[PBEsol] SiO2(101) (α-cristobalite, 4.9 single silanols/nm²), band of the Si-O stretch of OH bonded to Si (mixed with the bend of OH bonded to Si; motion of the slab's own bonds; 7 modes per cell) at the reacting site before the step O-SiMe3* + Al2Me6 → O-Al2Me5* + SiMe4 (earlier: SiMe3(NMe2) binds at O-H and loses NMe2 as HNMe2), cell covering 1.6 square nanometres (remark: not checked against measurements): IR intensity per cell with the field normal to the surface = 440 km/mol